Calculated properties

| Formula | Symmetry | Case | Functional | Remark | Result | experiment |
|---|---|---|---|---|---|---|
| TiRu₄SiGe₂ | Pmmm, no. 47 | - | MACE-MPA-0 (machine-learned potential) | - | speed of sound (shear waves, polycrystal) 3.397 km s⁻¹; Debye temperature derived from elastic moduli 474.5 K | - |
| Sc₄CoAl₃ | P4/mmm, no. 123 | Ir_Co, 1 of 4 replaced | optPBE-vdW | - | substitution energy E_sub -1.47 eV | - |
| NbAuAl | P-6m2 | Ga substituting for Al, 1 in 12 | PBEsol | - | substitution energy E_sub 0.11 eV | - |
| Hf₃NbAl₂C₂ | P3m1, no. 156 | Cᵢ⁰, 32-atom supercell, referenced to the pure elements | rev-vdW-DF2 | doubtful: it includes the strain energy of another functional's geometry | E_form 0.98 eV | - |
| Ta₄Al₃ | P6/mmm, no. 191 | Hf_Ta (8-fold site), 1 of 16 replaced | HSE06 | - | electronic DOS in a window of about ±0.4 eV centered on the Fermi energy 0.556 states/eV per atom | - |
| Co₄Zn | I4/m, no. 87 | - | PBEsol | - | wavenumber of the lowest-lying optical phonon at the Brillouin zone centre (negative if imaginary) 180.9 cm⁻¹ | - |
| AgBS₂ | C2/c, no. 15 | (0 0 1) facet, slab thickness = 6.9 Å | HSE06 | - | computed band-gap energy 3.67 eV | - |
| TiMo₂NbSe₈ | Pmm2, no. 25 | V_Se⁰ (next to 2 Mo and 1 Ti), supercell size: 24 atoms | HSE06 | - | electronic DOS in a window of about ±0.4 eV centered on the Fermi energy 0.293 states/eV per atom | - |
| Hf₂Zn₂Ga | Cmmm, no. 65 | (1 0 0) facet, slab thickness = 10.5 Å | PET-OMat-S (machine-learned potential) | - | surface energy σ 1.48 J/m^2 | - |
| CsRbBrI | P4/mmm, no. 123 | S_Br, 1 of 8 replaced | r2SCAN | - | unit-cell parameter a 5.284 angstrom; unit cell dimension c 7.309 angstrom; doped-site bond distance d_avg, averaged over the 6 nearest neighbours 3.673 angstrom; atomic volume change ΔΩ/Ω0 -0.356 % | - |
| SrPt₄Sb₄P₂ | Cc, no. 9 | - | r2SCAN | doubtful: the gap is so narrow that the bands may be inverted | CBM effective mass 0.26 m0 | - |
| Zr₅FeZn₄ | P4/mmm, no. 123 | - | PBEsol | - | electronic DOS in a window of about ±0.2 eV centered on the Fermi energy 0.451 states/eV per atom; degree of spin polarisation around EF 6.73 %; Hill-averaged shear modulus GH 37.07 GPa; VRH-averaged elastic modulus E 101.1 GPa; elastic tensor component C11 169.0 GPa; elastic tensor component C12 101.9 GPa | - |
| Mg₁₄MnGa | P6̄m2, no. 187 | Mn_Mg⁰ (next to 2 Ga and 10 Mg), 48-atom supercell, referenced to the pure elements | rMS-RPBEl | doubtful: it includes the strain energy of another functional's geometry | E_form 0.32 eV | - |
| Ca6NiSb2 | P-62m | - | PBEsol | - | wavenumber of the lowest-lying optical phonon at the Brillouin zone centre (negative if imaginary) 73.46 cm⁻¹ | - |
| V3Fe2 | P4/mmm | (110) surface, 8.1 Å film | r2SCAN+rVV10 | doubtful | E_vac − EF 4.52 eV | - |
| ordered Si₀.₅Ge₀.₁₂₅Sn₀.₃₇₅ | Pmm2, no. 25 | V_Ge⁰, 32-atom supercell, referenced to the pure elements | r2SCAN | - | E_form 1.95 eV | - |
| Sr2LaFe3O9 | P-3m1 | - | HISS | - | maximum local spin moment 3.915 μB | Sr2LaFe3O9 (phase not stated): ordered moment = 2.8 μB (for Fe, Fe5+ site, charge-ordered state, approximate, neutron diffraction) |
| W₂Pt₃Pd | Pmm2, no. 25 | Oᵢ⁰, 36-atom supercell, referenced to the pure elements | r2SCAN | - | E_form 0.99 eV | - |
| TaNb3N4O4 | C2 | - | LDA | doubtful: it includes the strain energy of another functional's geometry | mixing energy relative to TaNO and NbNO in the I41md structure -0.004 meV atom⁻¹ | - |
| Li2Tl | Cmcm | Pb substituting for Tl, 1 in 12 | SevenNet-0 (machine-learned potential) | - | substitution energy E_sub -0.24 eV | - |
| Mg2Hf2ZnCd3 | Fmmm | - | r2SCAN | - | volume per atom 19.9 Å³ per atom | - |
| Co₃NiAg₂Al₁₅ | Cm, no. 8 | - | MACE-MPA-0 (machine-learned potential) | - | speed of sound (shear waves, polycrystal) 2.870 km s⁻¹; Debye temperature derived from elastic moduli 389.4 K | - |
| MgSc₅Ni₆ | Immm, no. 71 | - | r2SCAN+rVV10 | doubtful: it includes the strain energy of another functional's geometry | ΔEf -0.42 eV/atom | - |
| ordered Cd₀.₆Hg₀.₄Te | Cm, no. 8 | Cd_Hg⁰, 30-atom supercell, referenced to the pure elements | PET-OMat-S+D3(BJ) (machine-learned potential) | - | E_form -0.54 eV | - |